According to HSE06 hybrid DFT, Ba3Tm4O9 (space group R32) has an electronic permittivity of 3.69, a lowest optical vibration at Γ of 17 cm⁻¹ and a highest vibration at Γ, with the longitudinal shift of 689 cm⁻¹.
According to HSEsol, CsScSnS₄ (space group C2/m, no. 12) has an electronic permittivity of 4.78, a lowest optical vibration at Γ of 46 cm⁻¹ and a highest vibration at Γ, with the longitudinal shift of 384 cm⁻¹.